## Co$_2$TaTe$_2$ (space group Pnma)
r²SCAN+rVV10 results
remark: metallic, and in good metals electrons carry most of the heat
Pugh ratio (K/G): 1.85
longitudinal wave velocity: 3.06 km s⁻¹
shear-wave speed c$_s$: 1.72 km s⁻¹
mean sound speed: 1.91 km s⁻¹
Debye temperature θ$_D$: 210 K
amorphous limit of the lattice thermal conductivity: 0.49 W/m·K

## EuHo2S4 (space group Pnma)
r2SCAN results
Pugh ratio (K/G): 1.77
longitudinal wave velocity: 4.28 km s⁻¹
shear-wave speed c$_s$: 2.43 km s⁻¹
mean sound speed: 2.70 km s⁻¹
Debye temperature θ$_D$: 280 K
amorphous limit of the lattice thermal conductivity: 0.62 W/m·K

## CaYSbO (space group P4/nmm)
r2SCAN results
remark: metallic, and in good metals electrons carry most of the heat
Pugh ratio (K/G): 2.00
longitudinal wave velocity: 4.96 km s⁻¹
shear-wave speed c$_s$: 2.72 km s⁻¹
mean sound speed: 3.03 km s⁻¹
Debye temperature θ$_D$: 320 K
amorphous limit of the lattice thermal conductivity: 0.73 W/m·K

## La3Fe2C6 (space group P21/m)
r2SCAN results
remark: metallic, and in good metals electrons carry most of the heat
Pugh ratio (K/G): 2.18
longitudinal wave velocity: 4.85 km s⁻¹
shear-wave speed c$_s$: 2.59 km s⁻¹
mean sound speed: 2.89 km s⁻¹
Debye temperature θ$_D$: 349 K
amorphous limit of the lattice thermal conductivity: 0.92 W/m·K

## TlLaP$_2$S$_6$ (space group P2$_1$/c)
r²SCAN+rVV10 results
Pugh ratio (K/G): 2.35
longitudinal wave velocity: 3.42 km s⁻¹
shear-wave speed c$_s$: 1.78 km s⁻¹
mean sound speed: 1.99 km s⁻¹
Debye temperature θ$_D$: 205 K
amorphous limit of the lattice thermal conductivity: 0.47 W/m·K

## ThPb$_3$ (space group Pm-3m)
r2SCAN results
remark: metallic, and in good metals electrons carry most of the heat
Pugh ratio (K/G): 4.38
longitudinal wave velocity: 2.63 km s⁻¹
shear-wave speed c$_s$: 1.10 km s⁻¹
mean sound speed: 1.24 km s⁻¹
Debye temperature θ$_D$: 120 K
amorphous limit of the lattice thermal conductivity: 0.28 W/m·K

## Y$_2$IrGe (space group P2$_1$/m)
r2SCAN results
remark: metallic, and in good metals electrons carry most of the heat
Pugh ratio (K/G): 3.13
longitudinal wave velocity: 4.08 km s⁻¹
shear-wave speed c$_s$: 1.93 km s⁻¹
mean sound speed: 2.17 km s⁻¹
Debye temperature θ$_D$: 229 K
amorphous limit of the lattice thermal conductivity: 0.56 W/m·K

## ZrAu$_4$Ga$_2$ (space group R-3m)
r2SCAN results
remark: metallic, and in good metals electrons carry most of the heat
Pugh ratio (K/G): 4.45
longitudinal wave velocity: 3.45 km s⁻¹
shear-wave speed c$_s$: 1.43 km s⁻¹
mean sound speed: 1.62 km s⁻¹
Debye temperature θ$_D$: 183 K
amorphous limit of the lattice thermal conductivity: 0.50 W/m·K

## YbHg (space group Pm-3m)
r2SCAN results
remark: metallic, and in good metals electrons carry most of the heat
Pugh ratio (K/G): 2.01
longitudinal wave velocity: 2.70 km s⁻¹
shear-wave speed c$_s$: 1.47 km s⁻¹
mean sound speed: 1.64 km s⁻¹
Debye temperature θ$_D$: 167 K
amorphous limit of the lattice thermal conductivity: 0.36 W/m·K

## SrMg$_6$Sn$_2$ (space group P4/mmm)
r2SCAN results
remark: metallic, and in good metals electrons carry most of the heat
Pugh ratio (K/G): 1.62
longitudinal wave velocity: 4.69 km s⁻¹
shear-wave speed c$_s$: 2.73 km s⁻¹
mean sound speed: 3.03 km s⁻¹
Debye temperature θ$_D$: 305 K
amorphous limit of the lattice thermal conductivity: 0.65 W/m·K

## ThCr$_4$Al$_8$ (space group I4/mmm)
r2SCAN results
remark: metallic, and in good metals electrons carry most of the heat
Pugh ratio (K/G): 1.16
longitudinal wave velocity: 6.46 km s⁻¹
shear-wave speed c$_s$: 4.08 km s⁻¹
mean sound speed: 4.49 km s⁻¹
Debye temperature θ$_D$: 525 K
amorphous limit of the lattice thermal conductivity: 1.3 W/m·K

## MgZnGa (space group C2/m)
r2SCAN results
remark: metallic, and in good metals electrons carry most of the heat
Pugh ratio (K/G): 2.93
longitudinal wave velocity: 4.32 km s⁻¹
shear-wave speed c$_s$: 2.09 km s⁻¹
mean sound speed: 2.35 km s⁻¹
Debye temperature θ$_D$: 270 K
amorphous limit of the lattice thermal conductivity: 0.70 W/m·K